Computed values

Within DFT (PBEsol), TiTaGe in Pmmn is found to have a bulk modulus B of 161 GPa. Within PET-OMAD-S (machine-learned potential), CdHgZnS₃ in Imm2 is found to have a bulk modulus B of 64 GPa. RbTlS₂ in P6̄m2 was studied in PET-OMat-S (machine-learned potential), where its bulk modulus B equals 16 GPa. Within PET-OMat-S (machine-learned potential), Ti₂RuZn in P4/mmm is found to have a bulk modulus B of 145 GPa. Ag₂Al₂Se₃S in C2 was studied in DFT (r2SCAN) (remark: doubtful: two programs disagree under PBEsol), where its bulk modulus B equals 57 GPa. Within hybrid DFT (HSE06), BaScAl in I4/mmm is found to have a bulk modulus B of 31 GPa. IrAlS in Pmn2₁ was studied in DFT (PBEsol), where its bulk modulus B equals 153 GPa. CaSr₂As₂ in P3̄m1 was studied in DFT (PBEsol), where its bulk modulus B equals 40 GPa. NaLiBe2P2 in P-3m1 was studied in DFT (r2SCAN), where its bulk modulus B equals 56 GPa. ZnNbF₆ in P312 was studied in DFT (PBEsol), where its bulk modulus B equals 48 GPa. Within PET-OMAD-S (machine-learned potential), Sc₄AsTe₃ in Cmmm is found to have a bulk modulus B of 72 GPa. Ga₅PAs₂Sb₂ in R3m was studied in DFT (PBEsol), where its bulk modulus B equals 62 GPa.